{"compound": "InGaZnO4 in a low-density amorphous state at 4.75 g/cm³", "system": "Ga atom (bonded to 4 O; 3.93 Å from the defect) at an O vacancy (charge +2; the missing O was bonded to 1 In, 1 Ga and 1 Zn; nearest metals In at 2.3 Å, Zn at 2.4 Å, Ga at 2.7 Å, Zn at 2.9 Å and Zn at 3.5 Å)", "method": "r²SCAN", "remark": "not checked against measurements; a learned potential made the glass; includes a lasting rearrangement of the glass; without the cell's charged background, about 0.2 eV higher per unit of positive charge; with the core hole its sign may differ", "initial-state contribution to the Ga 1s binding energy shift from the average over Ga atoms in the defect-free film [eV]": 0.06, "Ga 1s BE shift (initial state only, same atom, defective minus pristine) [eV]": 0.27}
{"compound": "model ruthenium native oxide, disordered RuO2 on Ru(0001), OH density 3.8 per nm²", "system": "reaction BuPO3H2 → O2P(OH)Bu* + H* (by O-H scission; BuPO3H2 = butylphosphonic acid), A = 1.57 nm² per cell", "method": "r²SCAN+rVV10", "remark": "not checked against measurements; one patch of a glass that a learned potential made", "reaction energy before product desorption, relative to the separated reactants [eV]": -2.13}